When the reaction Ga(CH3)3(g) → Ga(CH3)2* + CH3* (dissociative adsorption; Ga(CH3)2 goes to the Ge atom and CH3 to the Si atom) at the two atoms of one dimer (bare Si and bare Ge) on otherwise H-terminated Si(001)-(2×1) (slab model with a 2.36 nm² lateral cell) is calculated with r²SCAN+rVV10, the length of the new Ga-Ge bond in the product is 2.43 Å and the length of the new C-Si bond in the product is 1.89 Å.